Simulation summary

Compound & Space group & Theory & Debye temperature derived from elastic moduli [K] \\
\hline
Ta3NbAs4Se4 & C2 & PET-OMat-S (machine-learned potential) & 318.5 \\
Au$_{2}$Pd$_{2}$Zn & Fmmm, no. 69 & r2SCAN meta-GGA & 225.8 \\